[RPBE] Co3Pd4 [C2/m], (112) slab: RPBE adsorption energy of C = 2.18 eV
[r2SCAN] zircon-type scandium vanadate: E_f = -3.1 eV atom⁻¹
[r2SCAN] LuInO3 [P63cm], (11-20) surface: surface energy = 1.0 J/m²
[r2SCAN+rVV10] silver cyanate [P21/m]: G = 8 GPa, Young's modulus = 21 GPa
[r2SCAN+rVV10] silicon disulfide [P21/c]: net magnetization = 0.0 Bohr magnetons per atom
[r2SCAN+rVV10] CuAl3P2Se2 [P-4m2]: G = 39 GPa, Young's modulus = 101 GPa
[r2SCAN+rVV10] InSbS [C2/m]: G = 11 GPa, Young's modulus = 28 GPa
[r2SCAN+rVV10] InSn2S4 [Cmmm]: E_f = -0.6 eV atom⁻¹
[r2SCAN+rVV10] LuAg2 [I4/mmm]: average volume per atom = 20 Å³/atom
[the study of doping limits (r2SCAN, against HSE06's band edges)] silver titanate [C2/c]: n-type pinning energy below the CBM = 1.13 eV, p-type Fermi level limit above E_v = 0.92 eV
[PBEsol] AuCd-type NbPt: mass density = 15.03 g/cc, ΔE vs. competing phases = 12 meV/atom, density of states at the Fermi energy = 0.78 per eV per atom
[r2SCAN] Th2CN [R-3m]: G = 89 GPa, Young's modulus = 226 GPa
[the study of a defect in HSE06 (with r2SCAN's lattice and size correction)] Sc4Ti3O12 [P-1], C interstitial defect (C_i): depth of the defect donor level from the conduction band edge (HSE06 hybrid functional) = 0.78 eV, deepest defect energy level above the VBM or below the CBM, whichever is closer (DFT-HSE06) = 1.37 eV
[HSEsol] Ge19Sb4I4 [P-43n]: E_f = -0.1 eV atom⁻¹
[r2SCAN+rVV10] B3 magnesium selenide: minimum CB to CB+1 separation ΔE_min around the CBM = 4.31 eV, m*_e along the lightest axis = 0.22 m₀, effective electron mass m_n* in the direction of largest mass = 0.22 m₀, absolute CBM offset between spin channels = 0.00 eV, CB to CB+1 separation ΔE at the CBM k-point = 4.48 eV, smallest energy separation to the next band among states near the valence band maximum = 0.00 eV
[r2SCAN] Ca3Ni3Ga8 [Immm]: mass density = 5.79 g/cc, ΔE vs. competing phases = 65 meV/atom, cohesive energy E_c = 3.54 eV atom⁻¹, density of states at the Fermi energy = 0.36 per eV per atom
[r2SCANh] Sr16Ge15TaO48 [Fm-3m]: net magnetization = 0.0 Bohr magnetons per atom
[HSE06] KBaVO4 [Pnma]: computed direct band gap = 5.66 eV
[r2SCAN] ordered Zr0.9375Ti0.0625O2 [P1]: r2SCAN electronic dielectric constant = 4.96
[r2SCAN] FeCo2Pb3 [Pmma]: mass density = 10.90 g/cc, ΔE vs. competing phases = 416 meV/atom, cohesive energy E_c = 3.42 eV atom⁻¹, density of states at the Fermi energy = 0.56 per eV per atom
[r2SCAN] DyRhSi [Pnma], (101) slab: work function Φ = 2.9 eV
[PBEsol] CaPt2Zn4 [P42/mnm], neutral Zn vacancy (V_Zn), Zn-rich: E_f = 1.3 eV
[r2SCAN] UMn [Fd-3m]: G = 103 GPa, Young's modulus = 229 GPa
[r2SCAN] Ti6CN5 [C2/m]: G = 205 GPa, Young's modulus = 496 GPa
[r2SCAN] pyrochlore lutetium pyrogermanate [Fd-3m], (111) slab (remark: may be polar): surface energy = 1.8 J/m²
[r2SCAN+rVV10] SrEr2O4 [Pnma] (remark: 4f moments left out): net magnetization = 0.0 Bohr magnetons per atom
[r2SCAN] fluorite-type cobalt disilicide [Fm-3m], Al interstitial defect (Al_i): binding energy for single-Al insertion = -1.03 eV, insertion voltage V_ins (one Al atom added) = -0.34 V, V(host + one Al atom) − V(host) = 10.3 Å^3, Al-induced change in net cell magnetic moment (one atom added) = 0.00 Bohr magnetons
[HSE06] CdMn16Cr7O32 [P1]: mass density = 5.04 g/cc, ΔE vs. competing phases = 30 meV/atom
[the study of adsorption in HSE06+D4 (starting from r2SCAN+rVV10's structures)] Pb2Te3 [C2/c], (10-1) slab: ΔE_ads(CO) at the HSE06-D4 level = -0.22 eV
[r2SCAN+rVV10] In2AsSe [P4/mmm], (100) slab: surface energy = 0.6 J/m²
[HSE06] Cu2MgZrSe4 [I-42m]: computed direct band gap = 2.12 eV, computed E_gap with SO coupling = 2.09 eV
[r2SCAN+rVV10] TiO2-II [Pbcn], (120) surface: surface energy = 1.4 J/m²; vs measured: TiO2 (rutile, P42/mnm): mean surface energy = 2.2 J/m² (surface enthalpy)